Simulation summary

| Compound | Symmetry | System | Theory | Remark | Highest Γ-point phonon frequency [cm^-1] |
|---|---|---|---|---|---|
| RbO3Br | R3m | - | GGA-PBE | without LO-TO splitting | 759 |
| rock-salt TiN | Fm-3m | -1% uniaxial strain along [001] | SevenNet-l3i5 (machine-learned potential) | without LO-TO splitting | 516 |
| Al2 Nb1 | P6/mmm, no. 191 | - | RPBE | without LO-TO splitting | 376 |
| Al1 In1 N2 | P3m1, no. 156 | at a pressure of 10 GPa | GGA-PBEsol | without LO-TO splitting | 764 |